Computed values

We ran PBEsol on Sc5InN6 (Pmmm) and found that its formation energy per atom is -1.7 eV per atom. When Ba2Cd3AgGe4 (C222) is calculated with r²SCAN, the formation energy per atom is -0.4 eV per atom. When NaCd2GaSe4 (I-4) is calculated with PBEsol, the formation energy per atom is -0.7 eV per atom. When Rb2LiIrBr6 (P-3m1) is calculated with vdW-DF2, the formation energy per atom is -1.4 eV per atom. We ran HSE06 on Ti4C2SiSn (P-6m2) (remark: doubtful: it includes the strain energy of another functional's geometry) and found that its formation energy per atom is -0.9 eV per atom. When Zr2Cu3 (P4/nmm) is calculated with r²SCAN+SOC, the formation energy per atom is -0.1 eV per atom. We ran r²SCAN on CdIn2HfO6 (R3) and found that its formation energy per atom is -2.3 eV per atom. We ran MS2 on CaIn2Te4 (I4/m) (remark: doubtful: it includes the strain energy of another functional's geometry) and found that its formation energy per atom is -0.6 eV per atom. When WTi4C5 (I4/m) is calculated with SCAN (remark: doubtful: it includes the strain energy of another functional's geometry), the formation energy per atom is -0.9 eV per atom. We ran MACE-MPA-0 (machine-learned potential) on Sc2AgGa3 (P3m1) and found that its formation energy per atom is -0.5 eV per atom. When Ta2SiC (R-3m) is calculated with vdW-DF (remark: doubtful: it includes the strain energy of another functional's geometry), the formation energy per atom is -0.3 eV per atom. We ran HSE06 on YTiNO2 (I2_12_12_1) and found that its formation energy per atom is -2.9 eV per atom.